{"compound": "Ti5Ru3", "space_group": "P4/mmm", "system": "(1 1 0) slab, slab thickness = 4.3 Å", "method": "r2SCAN+SOC", "E_vac − EF [eV]": 4.24}
{"compound": "BaSrCdPBi", "space_group": "Cmc2_1", "method": "r²SCAN", "CBM effective mass [m0]": 0.13}